Calculated properties

PET-OMAD-S (machine-learned potential) run on orthorhombic PtSi(100) surface, film thickness 11.3 Å finished: surface energy σ = 1.63 J/m2
PBE+D3(BJ) run on MoSTe in R3m, sheet, 2 layers finished: mean nearest-neighbour distance = 2.518 angstrom, out-of-plane distance between the outermost atoms = 9.762 angstrom, mean interlayer spacing ⟨d⟩ = 6.373 angstrom
PET-OMat-S (machine-learned potential) run on MoVS2Se2 in P-6m2, neutral Mo-on-V antisite, 24-atom cell, from the pure elements (remark: doubtful: it includes the strain energy of another functional's geometry) finished: ΔE_f = 0.06 eV
r²SCAN run on In2AlNSb2(100) surface in I-4m2, film thickness 4.1 Å finished: E_vac − E_F = 4.39 eV
GGA-PBEsol run on Hf2ZrC3(010) surface in Immm, film thickness 4.6 Å (remark: doubtful) finished: density of states within about 0.2 eV of the Fermi energy = 0.119 states/eV per atom
r²SCAN run on Al2B4P5N in C222 finished: calculated density = 2.830 g cm⁻³, mean nearest-neighbour distance = 1.928 angstrom, lattice constant a = 4.612 angstrom, cell length b = 14.63 angstrom, length of lattice vector c = 4.627 angstrom, mean interatomic distance between nitrogen and its 2 nearest neighbouring atoms = 1.718 angstrom
GGA-PBE run on PtNiSi2 in Pmc21, (010) surface, 17.2 Å film finished: E_vac − E_F = 4.72 eV
LDA run on Al3GaO6 in Cm finished: mixing energy relative to Ga2O3 and Al2O3 in the C2/m structure = 5.537 meV/atom